Calculated properties

Cs6InAs3 (P21/m) by DFT (r2SCAN) → energy of the cheapest swap of two unlike atoms 1.68 eV
CuSbSe (Pnma) by DFT (r2SCAN) → energy of the cheapest swap of two unlike atoms 1.29 eV